Simulation summary

- MgAlB4 (Immm, no. 71), cadmium incorporated on the aluminum sublattice, 1 in every 4 substituted: r²SCAN lattice constant a 3.065 Å, lattice constant b 5.291 Å, lattice constant c 6.843 Å, mean distance from the doped site to its 12 nearest neighbours 2.531 Å, change in volume per atom 4.478 %
- ordered PtS0.5Te0.5Se (P3m1, no. 156): PBE+D3(BJ) volume 20.0 Å³/atom
- ordered MgSe0.75Te0.25 (Cm, no. 8), antimony incorporated on the selenium sublattice (site 1 of 3), doped with 8.33% Sb, biaxially strained by -1.5% in the (001) plane ({10-11} in parent hexagonal indices): GGA-PBEsol net spin moment of the cell 1 μB, largest spin moment on one atom 0.251 μB
- (100) TiTaSi2 surface (Immm, no. 71), 7.1 Å thick film: PW91 (remark: doubtful) density of states within about 0.2 eV of the Fermi level 0.693 states/eV per atom
- K2MgCl4 (I4/mmm, no. 139): GGA-PBEsol volume 26.7 Å³/atom
- elemental silicon-III, substitutional arsenic, 1 in every 32 substituted: DFT-LDA calculated gap between filled and empty levels 0.000 eV
- wurtzite CdSe (P63mc): GGA-PBEsol lattice constant a 4.308 Å, lattice constant c 7.031 Å; vs experimental value: a = 4.3, c = 7.002 Å (wurtzite)
- NaBi (P4/mmm), (110) surface, 9.6 Å film: r²SCAN work function 3.01 eV
- ordered Ga0.75Al0.25P0.875As0.125 (P3m1, no. 156), neutral aluminum-site vacancy (next to 4 P), 48-atom supercell, elemental reference states: MACE-MPA-0 (machine-learned potential) formation energy 3.75 eV
- (11-20) ordered Zr0.5Ti0.5N surface (R-3m, no. 166), 9.3 Å thick film: GGA-PBEsol work function 2.78 eV
- SrHg, film, in (110) orientation,, ≈8 Å thick, Sr → Lu substitution at the outermost Sr sites: PBE+D3(BJ) work function 3.36 eV
- (100) Ga2AlAsSb2 surface (Imm2, no. 44), 8.6 Å thick film: revTPSS (remark: doubtful: it includes the strain energy of another functional's geometry) surface energy 0.54 J/m2